Relaxed structures from a DFT study of these cases:
- Zn on Ga's site with added H near the interface of Al2O3 on GaN(0001)
- Zn on Ga's site near the interface of Al2O3 on GaN(0001)

They can include metastable forms and reference structures, such as a clean host or a free molecule. Learned potentials proposed many of the starting structures, and made any amorphous part.

A periodic cell (Al52Ga74H4N75O79Zn, charge +2, net moment 1 μB), relaxed in r2SCAN:
285
Lattice="11.4785 0 0 -0.4415 11.47 0 -0.3313 -0.3754 23.6772" pbc="T T T"
N 7.861 5.501 0.044
N 0.794 10.091 0.037
N 8.739 2.462 0.11
N 2.525 4.008 0.077
N 10.952 4.791 0.119
N 6.538 0.176 0.23
N 0.335 1.691 0.188
N 4.748 6.267 0.167
N 6.963 8.556 0.153
N 3.905 9.368 0.187
N 1.684 7.066 0.25
N 10.044 7.836 0.294
N 9.154 10.893 0.284
Ga 5.156 1.487 0.662
Ga 2.158 2.197 0.689
Ga 7.352 3.742 0.664
Ga 4.309 4.472 0.742
Ga 2.543 10.63 0.734
Ga 8.298 0.737 0.84
Ga 10.474 3.015 0.757
Ga 1.222 5.247 0.789
Ga 9.576 6.009 0.795
Ga 6.553 6.753 0.765
Ga 3.481 7.577 0.808
Ga 0.341 8.363 0.825
Ga 5.667 9.832 0.817
Ga 10.966 11.34 0.788
Ga 8.683 9.088 0.877
N 5.184 1.445 2.662
N 2.112 2.206 2.667
N 10.502 2.978 2.717
N 7.395 3.733 2.674
N 4.305 4.494 2.711
N 1.227 5.268 2.739
N 6.529 6.79 2.731
N 2.539 10.625 2.707
N 10.954 11.378 2.738
N 8.286 0.696 2.774
N 9.613 6.019 2.752
N 3.435 7.566 2.753
N 0.354 8.335 2.767
N 8.722 9.094 2.806
N 5.647 9.859 2.76
Ga 3.432 0.938 3.334
Ga 0.356 1.701 3.349
Ga 5.641 3.217 3.325
Ga 6.508 0.187 3.361
Ga 8.729 2.487 3.363
Ga 2.548 3.978 3.353
Ga 10.944 4.752 3.381
Ga 7.843 5.501 3.354
Ga 4.763 6.275 3.352
Ga 1.672 7.047 3.389
Ga 10.061 7.805 3.384
Ga 6.957 8.57 3.399
Ga 3.869 9.359 3.365
Ga 0.797 10.114 3.401
Ga 9.18 10.886 3.388
N 6.511 0.186 5.314
N 3.42 0.943 5.296
N 0.344 1.704 5.309
N 8.737 2.474 5.321
N 5.639 3.23 5.289
N 2.535 3.99 5.315
N 10.939 4.756 5.337
N 7.844 5.521 5.308
N 4.752 6.296 5.309
N 1.657 7.049 5.342
N 10.058 7.812 5.338
N 6.96 8.591 5.344
N 3.86 9.361 5.321
N 9.176 10.885 5.338
N 0.778 10.112 5.351
Ga 5.179 1.455 5.947
Ga 7.401 3.743 5.948
Ga 4.308 4.506 5.923
Ga 6.523 6.8 5.948
Ga 11.379 -0.069 5.991
Ga 8.28 0.688 5.958
Ga 2.099 2.209 5.971
Ga 10.503 2.971 5.976
Ga 1.218 5.267 5.991
Ga 9.604 6.03 5.967
Ga 3.423 7.574 5.954
Ga 0.335 8.329 6.005
Ga 8.739 9.097 5.971
Ga 5.626 9.876 5.96
Ga 2.539 10.64 5.986
N 11.358 -0.048 7.926
N 8.281 0.671 7.908
N 5.178 1.462 7.891
N 2.099 2.204 7.931
N 10.513 2.963 7.933
N 7.412 3.739 7.895
N 4.312 4.514 7.866
N 9.595 6.014 7.914
N 6.537 6.812 7.891
N 3.418 7.576 7.901
N 0.324 8.268 7.949
N 8.762 9.087 7.919
N 5.63 9.879 7.906
N 2.573 10.654 7.921
N 1.217 5.256 7.959
Ga 8.738 2.449 8.541
Ga 5.638 3.236 8.507
Ga 2.576 3.977 8.549
Ga 4.766 6.3 8.493
Ga 6.98 8.609 8.52
Ga 6.505 0.2 8.559
Ga 3.43 0.93 8.592
Ga 0.351 1.675 8.621
Ga 10.905 4.752 8.585
Ga 7.84 5.521 8.563
Ga 1.673 7.055 8.592
Ga 10.065 7.776 8.599
Ga 3.856 9.362 8.55
Zn 0.78 10.091 8.582
Ga 9.192 10.874 8.57
N 5.629 3.254 10.425
N 4.779 6.32 10.409
N 6.993 8.662 10.444
N 6.479 0.249 10.501
N 3.397 0.922 10.543
N 8.737 2.448 10.474
N 2.603 3.971 10.503
N 7.812 5.528 10.517
N 10.065 7.74 10.547
N 3.853 9.37 10.485
N 9.206 10.881 10.515
N 0.346 1.648 10.613
N 10.875 4.744 10.552
N 1.698 7.021 10.568
N 0.804 9.993 10.719
Ga 1.223 5.207 11.016
Ga 10.466 2.937 11.148
Ga 7.387 3.718 11.054
Ga 4.376 4.557 11.078
Ga 6.509 6.865 11.076
Ga 3.487 7.583 11.105
Ga 8.774 9.105 11.106
Ga 5.638 9.918 11.065
Ga 8.267 0.674 11.18
Ga 5.141 1.528 11.18
Ga 2.126 2.214 11.215
Ga 2.565 10.616 11.244
Ga -0.108 -0.15 11.264
Ga 9.527 6.011 11.291
Ga 0.326 8.192 11.297
H 8.325 0.588 12.71
O 1.103 5.019 12.84
O 6.599 7.379 12.83
O 4.778 1.958 12.941
O 7.316 3.361 12.868
O 4.787 4.785 12.905
O 3.892 7.502 12.895
O 9.097 8.95 12.924
O 5.362 9.982 12.877
O 1.833 2.448 13.042
O -0.195 10.7 13.031
O 10.389 2.999 13.072
O 9.043 6.122 13.14
O 2.595 10.837 13.114
O 0.231 7.831 13.187
Al 5.606 3.318 13.749
Al 8.151 7.663 13.671
Al 0.501 3.582 13.799
Al 5.316 8.365 13.816
Al 8.722 2.904 13.889
Al 4.038 6.056 13.927
Al 4.207 10.87 13.945
Al 0.849 6.356 13.962
Al 10.578 9.151 14.111
Al 1.178 11.153 14.332
Al 2.851 2.409 14.522
O 8.643 1.327 14.737
O -0.283 5.21 14.832
O 2.442 6.185 14.765
O 6.981 8.614 14.849
Al 9.349 5.727 14.928
O 5.523 0.485 15.006
O 4.118 3.617 14.987
O 4.281 9.411 14.979
O 0.392 0.782 15.11
O 5.1 6.849 15.06
O 9.67 7.625 15.104
O 3.019 0.756 15.237
O 6.651 2.982 15.223
O 8.979 4.009 15.188
O 0.709 9.631 15.223
O 9.449 10.246 15.193
Al 10.129 0.506 15.366
O 1.362 3.137 15.355
Al 7.019 1.178 15.59
O 7.544 5.945 15.647
Al 7.969 9.64 15.938
Al 6.513 7.316 16.135
Al 7.463 4.223 16.29
Al 4.496 0.847 16.506
Al 2.431 6.502 16.511
O 7.263 11.098 16.548
Al 0.632 1.979 16.626
Al -0.145 5.073 16.64
Al 4.343 3.975 16.721
Al 4.083 9.162 16.671
O 10.338 1.452 16.827
O 2.597 8.226 16.835
O 0.744 6.529 16.866
Al 0.979 9.091 16.887
O 9.738 5.823 16.957
Al 9.627 7.608 17.037
O 7.978 8.274 17.08
O 6.149 1.44 17.204
O 3.818 2.38 17.272
O 5.922 4.538 17.36
O 3.223 5.218 17.419
O 5.335 8.052 17.353
O 10.765 8.914 17.429
O 0.008 3.563 17.511
O 3.978 10.759 17.46
O 8.504 3.821 17.774
Al 9.562 2.459 18.023
Al 7.149 0.367 18.075
O 1.517 1.385 18.095
O 1.555 9.853 18.47
Al 9.06 5.358 18.698
O 8.499 1.186 18.751
Al 3.301 2.324 18.96
O 9.699 7.221 18.996
Al 5.073 7.679 19.068
Al 10.274 9.319 19.112
Al 1.534 -0.019 19.196
Al 5.891 4.642 19.187
O 5.908 10.797 19.249
O -0.629 11.03 19.305
Al 0.31 3.472 19.387
O 2.136 3.674 19.36
Al 2.923 5.324 19.374
O 4.646 6.013 19.428
O 1.666 6.646 19.449
O 3.747 8.816 19.429
O 8.683 10.126 19.367
Al 4.094 10.658 19.36
O 10.565 2.2 19.498
O 10.704 4.961 19.46
O 3.394 0.61 19.6
Al 1.941 8.449 19.649
Al 9.863 0.507 19.682
O 4.81 3.274 19.664
O 7.531 5.211 19.703
Al -0.198 6.672 19.82
O 6.5 8.096 19.942
Al 7.112 9.691 19.868
O 0.109 8.51 20.08
O 1.58 -0.278 21.136
O 0.532 3.619 21.316
O 3.037 5.143 21.304
O 3.98 10.627 21.327
O 9.324 0.636 21.416
O 6.725 2.079 21.351
Al 5.236 2.942 21.536
O 5.804 4.77 21.54
O 2.036 8.649 21.473
O 3.409 2.29 21.558
O 8.956 3.86 21.582
Al 7.599 5.134 21.635
O 10.785 6.324 21.563
O 7.236 9.762 21.642
Al 3.165 0.461 21.663
O 8.02 6.92 21.732
O 4.83 7.645 21.75
O 10.026 9.267 21.75
Al 0.473 9.594 21.755
Al 8.344 2.135 21.89
Al 2.233 3.644 21.854
Al 10.604 4.523 21.903
Al 6.63 8.071 21.881
Al 4.476 5.898 21.972
Al 3.663 9.006 22
Al 9.627 7.53 22.139
Al 8.762 10.481 22.136
H -0.018 1.294 22.843
H 6.241 -0.228 22.885
H 1.349 6.719 22.906
N 3.091 0.513 23.651
N 5.26 2.868 23.655

A periodic cell (Al52Ga74H4N75O79Zn, charge +3), relaxed in r2SCAN:
285
Lattice="11.4785 0 0 -0.4415 11.47 0 -0.3313 -0.3754 23.6772" pbc="T T T"
N 5.593 3.235 0.005
N 0.793 10.086 0.039
N 8.735 2.458 0.114
N 2.525 4.003 0.072
N 10.948 4.786 0.114
N 7.859 5.495 0.062
N 6.537 0.169 0.232
N 0.333 1.687 0.185
N 4.747 6.261 0.18
N 1.682 7.061 0.25
N 6.962 8.549 0.161
N 3.903 9.362 0.186
N 10.04 7.831 0.3
N 9.15 10.89 0.285
Ga 5.152 1.475 0.662
Ga 2.156 2.194 0.684
Ga 7.35 3.734 0.668
Ga 4.304 4.464 0.744
Ga 2.541 10.624 0.729
Ga 8.296 0.73 0.84
Ga 10.475 3.012 0.752
Ga 1.221 5.241 0.781
Ga 9.579 6.004 0.794
Ga 6.551 6.747 0.772
Ga 3.477 7.573 0.808
Ga 0.34 8.358 0.821
Ga 5.664 9.824 0.817
Ga 10.965 11.336 0.783
Ga 8.682 9.085 0.877
N 5.181 1.444 2.666
N 2.108 2.206 2.666
N 10.498 2.977 2.715
N 7.392 3.733 2.682
N 4.301 4.493 2.719
N 1.222 5.267 2.736
N 6.524 6.791 2.741
N 2.535 10.626 2.705
N 10.949 11.379 2.735
N 8.282 0.697 2.776
N 9.609 6.019 2.755
N 3.43 7.567 2.755
N 0.349 8.334 2.765
N 8.717 9.095 2.809
N 5.643 9.859 2.764
Ga 3.428 0.938 3.332
Ga 0.353 1.7 3.345
Ga 5.639 3.215 3.326
Ga 6.507 0.186 3.362
Ga 8.731 2.485 3.363
Ga 2.542 3.977 3.353
Ga 10.943 4.749 3.38
Ga 7.842 5.5 3.358
Ga 4.757 6.275 3.355
Ga 1.667 7.045 3.385
Ga 10.058 7.805 3.381
Ga 6.954 8.571 3.401
Ga 3.864 9.36 3.364
Ga 0.792 10.114 3.393
Ga 9.179 10.886 3.386
N 6.508 0.187 5.317
N 3.415 0.947 5.294
N 0.341 1.705 5.306
N 8.733 2.476 5.324
N 5.636 3.231 5.293
N 2.53 3.992 5.316
N 10.934 4.756 5.337
N 7.839 5.522 5.313
N 4.747 6.297 5.311
N 1.652 7.05 5.338
N 10.049 7.814 5.336
N 6.954 8.594 5.349
N 3.854 9.363 5.32
N 0.772 10.114 5.341
N 9.171 10.885 5.337
Ga 5.173 1.453 5.943
Ga 7.399 3.742 5.949
Ga 4.303 4.506 5.923
Ga 6.518 6.799 5.949
Ga 11.377 -0.069 5.981
Ga 8.28 0.687 5.954
Ga 2.095 2.21 5.969
Ga 10.503 2.971 5.975
Ga 1.215 5.27 5.99
Ga 9.603 6.031 5.966
Ga 3.417 7.575 5.952
Ga 0.33 8.333 5.995
Ga 8.735 9.098 5.968
Ga 5.619 9.875 5.956
Ga 2.53 10.642 5.977
N -0.107 -0.062 7.914
N 8.292 0.666 7.911
N 5.183 1.461 7.889
N 2.099 2.205 7.929
N 10.518 2.953 7.937
N 7.416 3.736 7.898
N 4.312 4.515 7.865
N 9.595 6.009 7.914
N 6.535 6.812 7.891
N 3.418 7.578 7.898
N 0.32 8.266 7.928
N 8.76 9.085 7.922
N 5.629 9.88 7.904
N 2.571 10.657 7.903
N 1.216 5.258 7.956
Ga 6.509 0.198 8.548
Ga 8.743 2.448 8.538
Ga 5.637 3.238 8.504
Ga 4.763 6.302 8.493
Ga 6.975 8.607 8.52
Ga 3.847 9.366 8.546
Ga 3.428 0.929 8.588
Ga 0.359 1.662 8.632
Ga 2.575 3.979 8.55
Ga 10.907 4.749 8.588
Ga 7.84 5.523 8.565
Ga 1.67 7.062 8.589
Ga 10.068 7.773 8.597
Zn 0.784 10.085 8.64
Ga 9.205 10.868 8.57
N 5.633 3.256 10.421
N 4.783 6.322 10.408
N 6.993 8.665 10.444
N 6.496 0.25 10.496
N 3.404 0.921 10.535
N 8.746 2.444 10.478
N 2.606 3.973 10.502
N 7.816 5.531 10.518
N 10.071 7.74 10.543
N 3.858 9.374 10.475
N 9.231 10.878 10.522
N 0.354 1.63 10.62
N 10.878 4.739 10.551
N 1.702 7.024 10.558
N 0.818 9.988 10.644
Ga 1.224 5.213 11.017
Ga 7.391 3.721 11.054
Ga 4.377 4.557 11.08
Ga 6.511 6.863 11.085
Ga 3.487 7.589 11.101
Ga 8.778 9.102 11.109
Ga 5.634 9.921 11.069
Ga 8.283 0.67 11.153
Ga 5.147 1.525 11.169
Ga 2.13 2.211 11.219
Ga 10.482 2.927 11.157
Ga 2.54 10.61 11.234
Ga 9.535 6.013 11.298
Ga 0.339 8.226 11.289
Ga -0.503 11.277 11.315
H 8.355 0.549 12.701
O 1.106 5.034 12.837
O 6.606 7.396 12.831
O 4.803 1.94 12.93
O 7.326 3.356 12.86
O 4.795 4.784 12.905
O 3.903 7.512 12.885
O 9.094 8.961 12.923
O 5.351 10.006 12.874
O 1.839 2.456 13.041
O 10.398 3.007 13.075
O 9.045 6.124 13.138
O -0.239 10.728 13.101
O 2.572 10.833 13.101
O 0.231 7.844 13.173
Al 5.611 3.307 13.748
Al 8.161 7.671 13.684
Al 0.51 3.601 13.802
Al 5.316 8.391 13.819
Al 8.728 2.915 13.893
Al 4.05 6.069 13.917
Al 4.179 10.899 13.945
Al 0.856 6.378 13.958
Al 10.585 9.189 14.104
Al 1.158 11.137 14.341
Al 2.843 2.399 14.53
O 8.659 1.309 14.695
O -0.271 5.223 14.832
O 2.455 6.19 14.753
Al 9.359 5.733 14.929
O 6.98 8.628 14.852
O 5.542 0.488 15.001
O 4.131 3.594 14.979
O 4.276 9.429 14.974
O 5.104 6.863 15.056
O 9.654 7.628 15.1
O 3.053 0.738 15.213
O 0.43 0.775 15.196
O 6.679 2.978 15.209
O 8.988 4.017 15.191
O 0.712 9.604 15.229
O 9.452 10.253 15.214
Al 10.155 0.512 15.368
O 1.37 3.143 15.353
Al 7.035 1.174 15.584
O 7.548 5.953 15.65
Al 7.969 9.65 15.945
Al 6.515 7.325 16.134
Al 7.464 4.231 16.282
Al 4.51 0.849 16.498
Al 2.45 6.514 16.496
Al 0.629 2.007 16.645
Al -0.122 5.108 16.642
O 7.268 11.111 16.552
Al 4.33 3.971 16.712
Al 4.092 9.175 16.666
O 10.31 1.516 16.806
O 0.751 6.591 16.827
O 2.623 8.228 16.844
Al 0.974 9.039 16.885
O 9.752 5.83 16.964
Al 9.616 7.614 17.033
O 7.971 8.282 17.086
O 6.154 1.454 17.198
O 3.808 2.374 17.262
O 5.912 4.535 17.339
O 3.208 5.212 17.412
O 5.34 8.06 17.353
O 10.755 8.91 17.435
O 0.063 3.608 17.52
O 3.988 10.767 17.464
O 8.493 3.836 17.776
Al 9.516 2.457 18.037
Al 7.134 0.368 18.076
O 1.518 1.411 18.129
O 1.55 9.84 18.467
Al 9.058 5.366 18.702
O 8.483 1.179 18.767
Al 3.267 2.309 18.939
O 9.689 7.215 19.009
Al 5.072 7.677 19.064
Al 10.274 9.323 19.111
Al 1.534 -0.03 19.195
Al 5.883 4.637 19.158
O 5.906 10.794 19.254
O -0.631 11.037 19.295
Al 0.308 3.472 19.383
O 2.141 3.675 19.387
Al 2.919 5.326 19.373
O 4.644 6.008 19.42
O 1.653 6.642 19.442
O 3.748 8.812 19.442
O 8.686 10.126 19.387
Al 4.093 10.654 19.362
O 10.55 2.208 19.486
O 10.689 4.955 19.489
O 3.391 0.604 19.606
Al 1.938 8.446 19.649
Al 9.861 0.507 19.685
O 4.811 3.268 19.652
O 7.516 5.206 19.702
Al -0.207 6.673 19.831
O 6.497 8.09 19.946
Al 7.109 9.687 19.871
O 0.103 8.512 20.087
O 1.577 -0.287 21.137
O 0.526 3.603 21.319
O 3.034 5.149 21.31
O 3.981 10.623 21.333
O 9.326 0.635 21.422
O 6.717 2.067 21.365
Al 5.228 2.936 21.502
O 2.033 8.638 21.476
O 3.421 2.286 21.568
O 8.945 3.854 21.585
O 5.798 4.756 21.56
Al 7.591 5.123 21.618
O 10.787 6.326 21.575
O 7.231 9.754 21.649
Al 3.166 0.455 21.656
O 8.014 6.905 21.742
Al 2.233 3.64 21.837
O 4.831 7.634 21.759
O 10.023 9.259 21.762
Al 0.471 9.585 21.753
Al 8.342 2.128 21.891
Al 10.599 4.519 21.885
Al 6.627 8.061 21.878
Al 4.474 5.891 21.98
Al 3.662 8.998 21.993
Al 9.623 7.525 22.142
Al 8.759 10.475 22.132
H -0.017 1.29 22.84
H 6.24 -0.24 22.887
H 1.351 6.715 22.905
N 3.09 0.509 23.652

A periodic cell (Al52Ga74H4N75O79Zn, charge -1), relaxed in r2SCAN:
285
Lattice="11.4785 0 0 -0.4415 11.47 0 -0.3313 -0.3754 23.6772" pbc="T T T"
N 7.863 5.499 0.034
N 0.794 10.09 0.028
N 8.742 2.459 0.105
N 2.527 4.008 0.078
N 10.955 4.788 0.118
N 6.964 8.555 0.145
N 6.541 0.175 0.225
N 0.337 1.69 0.183
N 4.75 6.266 0.164
N 1.686 7.064 0.245
N 3.907 9.367 0.185
N 10.047 7.834 0.285
N 9.155 10.89 0.279
Ga 5.161 1.486 0.674
Ga 2.159 2.196 0.703
Ga 7.357 3.74 0.676
Ga 2.545 10.629 0.745
Ga 10.476 3.011 0.769
Ga 4.313 4.471 0.754
Ga 1.225 5.245 0.803
Ga 9.579 6.006 0.804
Ga 6.557 6.752 0.774
Ga 3.483 7.574 0.818
Ga 0.344 8.359 0.832
Ga 5.671 9.831 0.827
Ga 10.967 11.339 0.797
Ga 8.301 0.734 0.851
Ga 8.686 9.084 0.884
N 5.188 1.445 2.657
N 2.114 2.206 2.665
N 10.503 2.976 2.715
N 7.397 3.732 2.67
N 4.309 4.492 2.71
N 1.229 5.265 2.738
N 9.614 6.017 2.748
N 6.532 6.79 2.728
N 3.439 7.564 2.748
N 2.542 10.625 2.701
N 10.956 11.377 2.732
N 8.289 0.696 2.772
N 0.356 8.333 2.76
N 8.724 9.093 2.8
N 5.652 9.858 2.757
Ga 3.433 0.939 3.344
Ga 5.642 3.217 3.337
Ga 6.509 0.188 3.372
Ga 0.355 1.7 3.361
Ga 8.729 2.487 3.374
Ga 2.549 3.978 3.364
Ga 10.944 4.752 3.392
Ga 7.843 5.502 3.364
Ga 4.764 6.276 3.362
Ga 1.675 7.047 3.396
Ga 10.061 7.806 3.393
Ga 6.959 8.572 3.41
Ga 3.87 9.359 3.373
Ga 0.797 10.115 3.411
Ga 9.181 10.886 3.4
N 6.517 0.182 5.315
N 3.426 0.941 5.29
N 0.35 1.699 5.306
N 8.742 2.47 5.325
N 5.646 3.225 5.291
N 2.542 3.984 5.317
N 10.945 4.752 5.339
N 7.85 5.516 5.31
N 4.761 6.29 5.31
N 1.669 7.04 5.332
N 10.061 7.808 5.33
N 6.968 8.587 5.346
N 3.871 9.354 5.312
N 0.785 10.107 5.341
N 9.182 10.881 5.335
Ga 4.316 4.499 5.931
Ga 11.391 -0.082 6.009
Ga 8.291 0.678 5.968
Ga 5.183 1.447 5.955
Ga 2.105 2.197 5.977
Ga 10.514 2.963 5.985
Ga 7.409 3.737 5.956
Ga 1.228 5.264 5.995
Ga 9.614 6.029 5.972
Ga 6.532 6.796 5.954
Ga 3.431 7.57 5.956
Ga 0.347 8.321 6.008
Ga 8.751 9.094 5.979
Ga 5.632 9.868 5.966
Ga 2.548 10.63 5.991
N 11.36 -0.049 7.922
N 8.281 0.672 7.915
N 5.18 1.462 7.897
N 2.1 2.197 7.934
N 10.517 2.966 7.941
N 7.414 3.74 7.902
N 4.316 4.512 7.872
N 9.598 6.017 7.918
N 6.542 6.812 7.896
N 3.429 7.573 7.901
N 0.334 8.249 7.918
N 8.769 9.09 7.924
N 5.645 9.875 7.908
N 2.596 10.648 7.897
N 1.226 5.247 7.961
Ga 8.74 2.45 8.537
Ga 5.637 3.235 8.506
Ga 2.572 3.969 8.542
Ga 4.766 6.304 8.488
Ga 6.988 8.617 8.514
Ga 3.854 9.375 8.535
Ga 6.507 0.203 8.551
Ga 3.421 0.914 8.579
Ga 0.346 1.656 8.62
Ga 10.907 4.755 8.573
Ga 7.843 5.526 8.556
Ga 1.667 7.065 8.569
Ga 10.085 7.791 8.579
Zn 0.792 10.084 8.627
Ga 9.21 10.887 8.571
N 5.633 3.255 10.435
N 4.783 6.321 10.413
N 6.995 8.663 10.449
N 6.487 0.249 10.503
N 3.401 0.924 10.544
N 8.739 2.454 10.478
N 2.602 3.971 10.508
N 7.815 5.532 10.521
N 10.073 7.75 10.543
N 3.858 9.376 10.485
N 9.218 10.89 10.527
N 0.346 1.637 10.628
N 10.877 4.744 10.554
N 1.699 7.024 10.564
N 0.805 10.012 10.66
Ga 7.394 3.719 11.049
Ga 1.226 5.217 10.997
Ga 5.634 9.92 11.049
Ga 10.478 2.926 11.13
Ga 4.376 4.558 11.064
Ga 6.513 6.87 11.064
Ga 3.486 7.59 11.08
Ga 8.784 9.111 11.082
Ga 8.283 0.667 11.17
Ga 5.144 1.519 11.166
Ga 2.122 2.207 11.201
Ga 2.526 10.607 11.211
Ga 9.539 6.023 11.264
Ga 0.348 8.25 11.25
Ga -0.499 11.261 11.297
H 8.306 0.634 12.706
O 1.1 5.034 12.836
O 6.586 7.378 12.836
O 4.806 1.937 12.948
O 7.32 3.382 12.88
O 4.765 4.779 12.915
O 3.881 7.505 12.889
O 9.074 8.973 12.924
O 5.353 9.987 12.875
O 1.837 2.461 13.052
O 10.394 3.007 13.081
O 9.032 6.134 13.134
O -0.274 10.745 13.133
O 2.571 10.859 13.117
O 0.217 7.864 13.183
Al 5.605 3.316 13.737
Al 8.146 7.678 13.653
Al 0.507 3.594 13.781
Al 5.299 8.372 13.797
Al 8.732 2.903 13.879
Al 4.019 6.065 13.916
Al 0.831 6.385 13.931
Al 4.188 10.882 13.924
Al 10.572 9.22 14.059
Al 1.134 11.161 14.308
Al 2.832 2.422 14.539
O 8.647 1.335 14.758
O -0.299 5.246 14.826
O 2.418 6.205 14.765
Al 9.334 5.737 14.906
O 6.966 8.615 14.856
O 5.52 0.467 15.015
O 4.111 3.614 15.001
O 4.258 9.413 14.97
O 5.079 6.848 15.064
O 9.637 7.621 15.109
O 0.415 0.805 15.182
O 6.637 2.981 15.232
O 8.975 4.014 15.187
O 0.723 9.653 15.246
O 9.442 10.244 15.232
O 3.02 0.784 15.258
Al 10.144 0.502 15.362
O 1.342 3.172 15.369
Al 7.012 1.176 15.587
O 7.526 5.936 15.662
Al 7.956 9.637 15.945
Al 6.497 7.314 16.122
Al 7.46 4.218 16.292
Al 4.481 0.848 16.498
Al 2.413 6.491 16.512
Al 0.618 1.974 16.635
Al -0.166 5.051 16.623
O 7.239 11.089 16.556
Al 4.347 3.971 16.728
Al 4.066 9.158 16.657
O 10.318 1.425 16.85
O 0.748 6.466 16.933
O 2.577 8.219 16.852
Al 0.981 9.128 16.896
O 9.728 5.824 16.97
Al 9.62 7.611 17.013
O 7.968 8.272 17.091
O 6.137 1.441 17.207
O 3.814 2.382 17.294
O 5.324 8.055 17.348
O 5.923 4.527 17.378
O 3.237 5.224 17.42
O 10.776 8.895 17.44
O -0.038 3.544 17.513
O 3.968 10.754 17.456
O 8.499 3.817 17.778
Al 9.56 2.459 18.026
Al 7.139 0.37 18.075
O 1.495 1.401 18.126
O 1.559 9.869 18.483
Al 9.06 5.361 18.697
O 8.485 1.189 18.759
Al 3.304 2.331 18.981
O 9.697 7.23 19.012
Al 5.069 7.68 19.062
Al 10.262 9.295 19.121
Al 1.523 -0.012 19.213
Al 5.893 4.643 19.204
O 5.899 10.797 19.25
O 2.129 3.685 19.344
O 8.673 10.122 19.347
O -0.637 11.016 19.314
Al 0.305 3.466 19.387
Al 2.926 5.325 19.373
O 4.648 6.015 19.427
O 3.744 8.815 19.423
Al 4.083 10.657 19.354
O 10.556 2.195 19.51
O 10.704 4.96 19.456
O 1.677 6.647 19.47
O 3.393 0.611 19.599
Al 9.853 0.498 19.675
O 4.808 3.278 19.678
O 7.536 5.212 19.708
Al 1.942 8.451 19.652
Al -0.193 6.667 19.814
O 6.496 8.095 19.935
Al 7.106 9.689 19.862
O 0.116 8.506 20.08
O 1.576 -0.272 21.138
O 6.731 2.09 21.339
O 0.536 3.622 21.311
O 3.044 5.136 21.302
O 3.975 10.626 21.321
O 9.315 0.628 21.409
O 3.399 2.29 21.546
O 5.806 4.777 21.53
O 2.04 8.659 21.471
Al 5.24 2.944 21.562
O 8.962 3.858 21.578
O 10.787 6.321 21.557
O 7.236 9.761 21.631
Al 3.163 0.461 21.679
Al 7.603 5.134 21.654
O 8.021 6.924 21.722
O 4.827 7.646 21.74
O 10.02 9.264 21.73
Al 0.473 9.596 21.764
Al 8.346 2.134 21.897
Al 2.232 3.646 21.872
Al 10.608 4.521 21.915
Al 6.63 8.071 21.888
Al 4.477 5.899 21.983
Al 3.665 9.008 22.012
Al 9.63 7.527 22.139
Al 8.759 10.479 22.141
H -0.015 1.294 22.839
H 6.245 -0.229 22.881
H 1.351 6.713 22.902
N 3.093 0.513 23.647
N 5.26 2.868 23.644
